First-principles data

Li3PrP2 (P-3m1) was studied in r2SCAN shifted to the HSE06 gap, where its RI at 589 nm (polarization ⊥ c) equals 3.77 and its refractive index for 589 nm light polarised parallel to the c-axis equals 3.99. Within r2SCAN shifted to the HSE06 gap, Ba2B2O5 (P21/c) is found to have a real part of the refractive index for E ∥ b at 589 nm of 1.66, a refractive index for 589 nm light polarised at an angle of 24° to the a-axis of 1.69 and a principal index of refraction at λ = 589 nm with vibration direction 39° from c of 1.70. Within r2SCAN shifted to the HSE06 gap, Cs3AlO3 (P21/c) is found to have a principal index of refraction at λ = 589 nm with vibration direction 55° from c of 1.77, a real part of the refractive index for E ∥ b at 589 nm of 1.78 and a refractive index for 589 nm light polarised at an angle of 31° to the a-axis of 1.80. uranyl hydroxide (Pbca) was studied in r2SCAN+rVV10 shifted to the HSE06 gap, where its n_a(589 nm) equals 1.80, its real part of the refractive index for E ∥ b at 589 nm equals 1.77 and its refractive index for 589 nm light polarised parallel to the c-axis equals 1.95. Experiment gives it a refractive index of 1.78 (β, at 589 nm, greatest principal value) and a refractive index of 1.735 (β, at 589 nm, least principal value). Within r2SCAN shifted to the HSE06 gap, Ba2PrSbO6 (R-3) is found to have a RI at 589 nm (polarization ⊥ c) of 1.98 and a refractive index for 589 nm light polarised parallel to the c-axis of 1.96. Within r2SCAN+U shifted to the HSE06 gap, Cr(Se2O5)(HSeO3) (Pnma) is found to have a n_a(589 nm) of 1.81, a real part of the refractive index for E ∥ b at 589 nm of 1.92 and a refractive index for 589 nm light polarised parallel to the c-axis of 1.83. Within r2SCAN shifted to the HSE06 gap, Zr2Pt2InSb (I-42d) is found to have a RI at 589 nm (polarization ⊥ c) of 5.30 and a refractive index for 589 nm light polarised parallel to the c-axis of 5.53. CsSnBr3 (P4/mbm) was studied in r2SCAN+rVV10 shifted to the HSE06 gap, where its RI at 589 nm (polarization ⊥ c) equals 2.58 and its refractive index for 589 nm light polarised parallel to the c-axis equals 2.68. Within r2SCAN shifted to the HSE06 gap, Pb3O(OH)2I2 (C2/m) is found to have a refractive index for 589 nm light polarised at an angle of 29° to the a-axis of 2.16, a real part of the refractive index for E ∥ b at 589 nm of 2.29 and a principal index of refraction at λ = 589 nm with vibration direction 13° from c of 2.47. Within r2SCAN shifted to the HSE06 gap, tetragonal silver(I,III) oxide is found to have a RI at 589 nm (polarization ⊥ c) of 3.46 and a refractive index for 589 nm light polarised parallel to the c-axis of 3.50. MoP2O7 (P21/c) was studied in r2SCAN+U shifted to the HSE06 gap, where its principal index of refraction at λ = 589 nm with vibration direction 10° from c equals 1.77, its index of refraction at 589 nm along a principal axis tilted 9° from b equals 1.89 and its refractive index for 589 nm light polarised at an angle of 20° to the a-axis equals 1.95. Within r2SCAN shifted to the HSE06 gap, TlSeO4 (R32) is found to have a RI at 589 nm (polarization ⊥ c) of 1.92 and a refractive index for 589 nm light polarised parallel to the c-axis of 1.97. Within r2SCAN+rVV10 shifted to the HSE06 gap, SrYAgSe3 (P21/m) is found to have a principal index of refraction at λ = 589 nm with vibration direction 17° from c of 2.72, a refractive index for 589 nm light polarised at an angle of 32° to the a-axis of 2.76 and a real part of the refractive index for E ∥ b at 589 nm of 2.82. Within r2SCAN+rVV10 shifted to the HSE06 gap, C20H30N8O8 (P-1) is found to have a refractive index for 589 nm light polarised at an angle of 13° to the a-axis of 1.52, an index of refraction at 589 nm along a principal axis tilted 38° from b of 1.85 and a principal index of refraction at λ = 589 nm with vibration direction 20° from c of 1.90. Within r2SCAN+U shifted to the HSE06 gap, KCdCrF6 (P-31c) is found to have a RI at 589 nm (polarization ⊥ c) of 1.47 and a refractive index for 589 nm light polarised parallel to the c-axis of 1.44. Within r2SCAN shifted to the HSE06 gap, Li5NIBr (Imm2) is found to have a n_a(589 nm) of 1.97, a real part of the refractive index for E ∥ b at 589 nm of 2.00 and a refractive index for 589 nm light polarised parallel to the c-axis of 1.97. Cs2Se4S (P-1) was studied in r2SCAN+rVV10 shifted to the HSE06 gap, where its principal index of refraction at λ = 589 nm with vibration direction 32° from c equals 2.25, its refractive index for 589 nm light polarised at an angle of 22° to the a-axis equals 2.32 and its index of refraction at 589 nm along a principal axis tilted 50° from b equals 4.00. Within r2SCAN shifted to the HSE06 gap + SOC, α-Bi2O3 (P21/c) is found to have a real part of the refractive index for E ∥ b at 589 nm of 2.51, a principal index of refraction at λ = 589 nm with vibration direction 8° from c of 2.60 and a 589 nm index of refraction with vibration direction approximately normal to (100) of 2.67. Experiment gives it a refractive index of 2.45 (monoclinic, at 589 nm, only one index listed). TlUO3Cl (P21/m) was studied in r2SCAN shifted to the HSE06 gap + SOC, where its principal index of refraction at λ = 589 nm with vibration direction 35° from c equals 2.05, its refractive index for 589 nm light polarised at an angle of 20° to the a-axis equals 2.11 and its real part of the refractive index for E ∥ b at 589 nm equals 2.17. USnSe3 (P21/m) was studied in r2SCAN+rVV10 shifted to the HSE06 gap, where its real part of the refractive index for E ∥ b at 589 nm equals 3.47, its principal index of refraction at λ = 589 nm with vibration direction 15° from c equals 3.51 and its refractive index for 589 nm light polarised at an angle of 37° to the a-axis equals 3.97. Rb2PtF4 (P4/mmm) was studied in r2SCAN shifted to the HSE06 gap, where its RI at 589 nm (polarization ⊥ c) equals 1.55 and its refractive index for 589 nm light polarised parallel to the c-axis equals 1.61. YCuW2O8 (P-1) was studied in r2SCAN shifted to the HSE06 gap, where its principal index of refraction at λ = 589 nm with vibration direction 8° from c equals 2.13, its 589 nm index of refraction with vibration direction approximately normal to (100) equals 2.41 and its index of refraction at 589 nm along a principal axis tilted 28° from b equals 2.56. α-manganese telluride (P63/mmc) was studied in r2SCAN+rVV10 shifted to the HSE06 gap, where its RI at 589 nm (polarization ⊥ c) equals 4.17 and its refractive index for 589 nm light polarised parallel to the c-axis equals 4.12. When it is measured, the refractive index is 3.24 (in the basal plane, measured between 8 and 14 um, light propagating along c) and the refractive index is 3.26 (at 589 nm). RaFeO2Br (Cmcm) was studied in r2SCAN+U shifted to the HSE06 gap, where its n_a(589 nm) equals 1.95, its real part of the refractive index for E ∥ b at 589 nm equals 1.86 and its refractive index for 589 nm light polarised parallel to the c-axis equals 2.03.